formula & space group & case & lab value & functional & remark & result \\
\hline
Na2MgSnSe4 & I-4, No. 82 & (100) slab, slab thickness = 10.3 Å & - & PBEsol & - & VBM depth below vacuum 5.84 eV \\
MgZnAg4Si2S8 & Amm2 & - & - & r2SCAN & - & median optical transition energy 6.498 eV; mixing enthalpy with respect to I-42m MgAg2SiS4 and I-42m ZnAg2SiS4 2.850 meV/atom \\
Pt5In & - & (010)-oriented film, thickness: approx. 12 Å & - & mTASK & - & density of states N(E) averaged over approximately E_F ± 0.2 eV 0.824 states/eV per atom \\
PtTa2S4Se2 & - & P substituting for Se in a sheet, 1 in 10 & - & GAM & doubtful & work function Φ 5.14 eV \\
In5Ga3 & Fmmm & - & - & r2SCAN & - & mean atomic volume 23.3 Å³/atom \\
In3GaTe4 & Cmmm & neutral In vacancy (site 1 of 2), 32-atom cell, from the pure elements & - & MS1 & doubtful: it includes the strain energy of another functional's geometry & ΔE_f 0.38 eV \\
Ca3TaO6 & R-3, No. 148 & - & - & PBEsol & - & density of states N(E) averaged over approximately E_F ± 0.4 eV 0.967 states/eV per atom \\
ZrAgZn2 & Fm-3m, No. 225 & (110) slab, slab thickness = 9.0 Å & - & r2SCAN+SOC & - & density of states N(E) averaged over approximately E_F ± 0.2 eV 0.469 states/eV per atom \\
MgYAu2 & P63/mmc & Ag substituting for Mg, 1 in 8 & - & HSEsol & - & density of states N(E) averaged over approximately E_F ± 0.4 eV 0.444 states/eV per atom \\
thallium monochloride (TlCl) & Fm-3m, No. 225 & (001) slab, slab thickness = 12.7 Å & - & SCAN & doubtful: it includes the strain energy of another functional's geometry & surface formation energy 0.08 J m-2 \\
Fr2SnI4 & - & (100)-oriented film, with a thickness of about 9 Å, orientation given in the ordered crystal's own axes & - & HSE06 & - & electron affinity (EA) 3.22 eV \\
RuRh2Pd & R-3m, No. 166 & (11-20) slab, slab thickness = 4.0 Å & - & HSE12 & - & calculated E_g 0.00 eV \\
Yb2SnGe2 & P4/mbm, No. 127 & substitutional silicon impurity at the germanium site (Si_Ge), 1 out of 12 & - & PBEsol & - & substitution energy E_sub 0.16 eV \\
PbCd3Se4 & Pm & As substituting for Se (site 1 of 4), 6.25% As & - & HSE06 & - & calculated largest gap near E_F 0.324 eV; calculated E_gap (HOMO-LUMO) 0.221 eV; total spin moment m_s of the cell 1 μ_B; largest single-site spin moment (m_max) 0.199 μ_B \\
Hf3ZrS7Te & Pm, No. 6 & neutral interstitial sulfur (S_i), 24-site supercell & - & HSE06+D3(BJ) & doubtful: the average over energy may be far from the value at the Fermi level itself, and can even change the other way & density of states N(E) averaged over approximately E_F ± 0.4 eV 0.049 states/eV per atom \\
scheelite-type yttrium vanadate & - & neutral yttrium vacancy (Vac_Y), 24-site supercell & undoped YVO4 (I41/amd): optical gap = 4.0 eV (approximate absorption edge) & PBEsol & - & calculated largest gap near E_F 2.525 eV; calculated E_gap (HOMO-LUMO) 0.000 eV \\
SrAgTeF & P4/nmm, No. 129 & substitutional bismuth impurity at the tellurium site (Bi_Te), 1 out of 8 & - & r2SCAN+D3(BJ)-ATM & doubtful & total spin moment m_s of the cell 0.333 μ_B; largest single-site spin moment (m_max) 0.093 μ_B \\
BaH2Sn2O4 & P2_1/m, No. 11 & substitutional cesium impurity at the barium site (Cs_Ba), 1 out of 4 & - & HSE06 & - & calculated largest gap near E_F 2.502 eV; calculated E_gap (HOMO-LUMO) 0.000 eV \\
Ba3Mn2WO9 & P-3m1, No. 164 & neutral oxygen vacancy (V_O) (next to 1 Mn and 1 W), 30-site supercell & - & PBEsol+DMFT & - & largest long-lived d-shell local moment in the paramagnetic state 4.490 μ_B; highest instantaneous on-site magnetic moment of the d electrons 4.552 μ_B \\
Fe2Pd6Au & Fmmm, No. 69 & - & - & HSE06 & - & density of states N(E) averaged over approximately E_F ± 0.2 eV 0.379 states/eV per atom; spin polarization near E_F -44.65 %; largest single-site spin moment (m_max) 3.675 μ_B \\
Sc4Ir3Ag & P4/mmm, No. 123 & neutral iridium vacancy (V_Ir) (8-fold site), 32-atom cell, chemical potentials of the pure elements & - & PBEsol & - & ΔE_f 2.31 eV \\
MgZr4N5 & I4/m, No. 87 & - & - & r2SCAN & - & unit-cell edge length a 7.198 angstrom; c 4.539 angstrom \\
Si2Se & - & substitutional bismuth impurity at the selenium site (Bi_Se) in a sheet, 1 out of 16 & - & PBEsol & doubtful & total spin moment m_s of the cell 0.500 μ_B; largest single-site spin moment (m_max) 0.165 μ_B \\
Zr5Ga3O & P6_3/mcm, No. 193 & substitutional tin impurity at the zirconium site (Sn_Zr) (17-fold site), 1 out of 20 & - & r2SCAN & - & substitution energy E_sub 1.93 eV \\